First-principles data

Crystal, System, Theory, Remark, "Modification-induced vacuum level shift, measured against the potential deep inside the slab [eV]"
Si(110):H (one H atop each top-layer Si atom) at an added H coverage of 1.6 per nm², lateral cell area of 1.25 nm², r2SCAN+rVV10, "a rebuilt layer, which a real surface needn't reach; this method missed its lab check on level shifts", 0.06
"Si0.5Ge0.5(100), with OH on each dimer's Si and H on its Ge, on alternate sides of the row, after replacing 1.6 OH per nm² by F", lateral cell area of 1.23 nm², r2SCAN+rVV10, one random arrangement of the alloy; this method missed its lab check on level shifts, 0.48